First-principles data

Zn₃MnSe₄ in P4̄3m, cubic by r2SCAN+rVV10, with HSE06's ε∞ -> largest longitudinal piezoelectric voltage coefficient 12.3 mV m/N, largest coupling of a longitudinal thickness vibration 0.0 %, largest coupling of a shear thickness vibration 0.1 %, largest harvesting figure e31,f²/ε 0.0 GPa